DFT results

| formula | system | functional | remark | result |
|---|---|---|---|---|
| S-site-doped 2H-MoS2 (P63/mmc) with an atomic ratio As/(S + As) of 1.56% (5.8×10²⁰ cm⁻³) | bulk layered crystal, periodic array of neutral dopants, at the undoped r2SCAN+rVV10 lattice, no spin-orbit coupling | TASK on r2SCAN+rVV10 geometries | not checked against measurements | shift of the valence band edge on doping (aligned at the host's cores) 0.063 eV; spectral weight kept by the valence band edge 97 %; share of the valence band edge on As 1.5 %; shift of the conduction band edge on doping (aligned at the host's cores) 0.010 eV; spectral weight kept by the conduction band edge 97 %; share of the conduction band edge on As 0.2 % |
| Zn_Si near the interface of an a-SiO2 layer on a-InGaZnO4 (model #2) | 1.6 Å into the amorphous SiO2 from interface 2, at a site bonded to 4 O | HSE06 | one site in one model; a metastable level; includes a wider rearrangement of the stack; not converged with the cell's size; this method missed its lab check | transition level above valence band of amorphous SiO2 (-1/-2) 1.76 eV; transition level below conduction band of amorphous SiO2 (-1/-2) 5.72 eV |
| t-PbZr0.5Ti0.5O3(001) (space group P4mm) between Co-terminated CoAl(001) electrodes in short circuit | 17 cation planes thick, ending in (Zr,Ti)O2, ordered alloy, CsCl-type CoAl strained to fit the film, abrupt single-domain model | r2SCAN+rVV10 | not checked against measurements | lower principal strain of the electrode to fit the film (positive if tensile) 0.1 %; higher principal strain of the electrode to fit the film (positive if tensile) 0.1 % |
| initial complex of RuCl4 with SiH(CH3)3 on the gas-phase ligand-exchange pathway to RuHCl3 + SiCl(CH3)3 | singlet | ωB97X-D3(BJ) | a ground state's spin is unsure | entropy at 298 K and 1 bar relative to the separated reactants -152.3 J/(mol K) |
| the reaction Sc(Me-amd)3(g) + 1/3 Si3H8(g) → ScSi(s) + 3 C2H4(g) + 6 HCN(g) + 35/6 H2(g) | Me-amd: N,N'-dimethylacetamidinate | optB88-vdW//rev-vdW-DF2 | this method missed its lab check, putting depositions too far uphill | electronic reaction energy 14.16 eV; reaction free energy with each gas at 1 bar (200 °C) 3.40 eV; reaction free energy with each gas at 1 bar (300 °C) 1.52 eV; reaction free energy with each gas at 1 bar (400 °C) -0.37 eV |
| 4H-silicon carbide | Si vacancy adjacent to the H interstitial, on the hexagonal site of Si, net spin 2 μB at charge -1 and 1 μB at charge -2, in a metastable form at charge -2 | HSE06 | the spin is unsure; such barriers missed their lab check, and real ones can be far lower | Marcus capture barrier (electron capture at charge -1) 0.16 eV |
| HfO2/SiO2/Si(001) stack (model 2) | Si atom (bonded to 1 F at 1.59 Å, 1 O at 1.63 Å and 2 Si at 2.32 to 2.33 Å; bonded to the added F; 0.6 Å into the Si from the Si/SiO2 interface at the channel's lower face) at a Si dangling bond (backed by two Si and one O) with added F (charge 0; at the Si/SiO2 interface at the channel's lower face) in a stack | HSE06 ΔSCF | atoms' shifts narrowly missed their lab check; one small model of the interface; the frozen core made Si's shifts 12% too large in test molecules | core-level Si 2p binding-energy shift (relative to the mean line inside the Si without the defect) 1.77 eV |
| trigonal yttrium oxyfluoride | Pd interstitial | HSE06 | - | distance from the Pd atom to its nearest neighbour, O (charge +4) 2.04 Å; distance from the Pd atom to its nearest neighbour, O (charge +3) 2.06 Å; distance from the Pd atom to its nearest neighbour, O (charge +2) 2.07 Å; distance from the Pd atom to its nearest neighbour, O (charge +1) 2.13 Å; distance from the Pd atom to its nearest neighbour, O (charge 0) 2.18 Å; distance from the Pd atom to its nearest neighbour, F (charge -2) 2.52 Å |